r2SCAN run on Pb3ZrTi2O9 in Pmm2 finished: ΔEf = -2.6 eV atom⁻¹
r²SCAN+rVV10 run on Mg2CdTe3 in Cc finished: ΔEf = -0.9 eV atom⁻¹
r2SCAN run on 4H hexagonal perovskite barium rhodate finished: ΔEf = -1.8 eV atom⁻¹
r²SCAN+U run on Ca2BiCrO6 in Cmc2_1 finished: ΔEf = -2.4 eV atom⁻¹
r2SCAN run on alpha′-Ag3In in Pm-3m finished: ΔEf = 0.0 eV atom⁻¹
r²SCAN+rVV10 run on RbNdS2 in R-3m finished: ΔEf = -2.1 eV atom⁻¹
r²SCAN+rVV10 run on CaSc2Se4 in P2/m finished: ΔEf = -2.1 eV atom⁻¹
r2SCAN run on monoclinic Li2ZrO3 in C2/c finished: ΔEf = -3.0 eV atom⁻¹ [experimental value: formation enthalpy -1760.2 kJ/mol, or -3.0405 eV/atom (298.15 K)]
r²SCAN+U run on MnPdF6 in R-3 finished: ΔEf = -2.1 eV atom⁻¹
r2SCAN run on laffittite (AgHgAsS3) finished: ΔEf = -0.2 eV atom⁻¹
r²SCAN+rVV10 run on SrCdGeS4 in Ama2 finished: ΔEf = -1.2 eV atom⁻¹
r²SCAN+U run on Ga2CrMoO6 in C2/c finished: ΔEf = -2.2 eV atom⁻¹
r2SCAN run on Pd5Cu4 in I4/mmm finished: ΔEf = -0.1 eV atom⁻¹
r2SCAN run on Bi3O4Cl in C2/c finished: ΔEf = -1.4 eV atom⁻¹
r2SCAN run on Gd3InO6 in Cmc2_1 finished: ΔEf = -3.2 eV atom⁻¹
r²SCAN+U run on Ba4CoRe2O12 in R-3m finished: ΔEf = -2.6 eV atom⁻¹
r2SCAN run on Ba2LaBiO6 in Pn-3 finished: ΔEf = -2.6 eV atom⁻¹
r²SCAN+rVV10 run on Cu2InGaTe4 in I-42m finished: ΔEf = -0.3 eV atom⁻¹
r2SCAN run on HfNb3O6 in R-3 finished: ΔEf = -2.9 eV atom⁻¹
r2SCAN run on CaLaCuSe2S in Cmcm finished: ΔEf = -1.8 eV atom⁻¹
r2SCAN run on calcium metavanadate in C2/c finished: ΔEf = -2.8 eV atom⁻¹ [experimental value: CaV2O6 (C2/m): formation enthalpy -2335.5 kJ/mol (298 K)]
r²SCAN+rVV10 run on erniggliite (Tl2SnAs2S6) finished: ΔEf = -0.4 eV atom⁻¹
r2SCAN run on YbNiSi2 in Cmcm finished: ΔEf = -0.8 eV atom⁻¹
r²SCAN+rVV10 run on thallium cadmium chloride in Pnma finished: ΔEf = -1.4 eV atom⁻¹
r2SCAN run on fluorite protactinium dioxide finished: ΔEf = -3.8 eV atom⁻¹
r²SCAN+rVV10 run on 1T-platinum diselenide finished: ΔEf = -0.4 eV atom⁻¹
r2SCAN run on inverse perovskite lithium barium fluoride finished: ΔEf = -3.8 eV atom⁻¹
r2SCAN run on CuGeF6 in P-1 finished: ΔEf = -2.3 eV atom⁻¹
r²SCAN+rVV10 run on Hg3AsS4Cl in P6_3mc finished: ΔEf = -0.3 eV atom⁻¹
r2SCAN run on chromium nitride in P-6m2 finished: ΔEf = -0.5 eV atom⁻¹ [experimental value: CrN (Fm-3m): formation enthalpy -123.1 kJ/mol (298 K)]
r²SCAN+rVV10 run on Gd(NO3)(OH)2 in P21 finished: ΔEf = -1.7 eV atom⁻¹
r²SCAN+rVV10 run on BaSiSe3 in C2/m finished: ΔEf = -1.3 eV atom⁻¹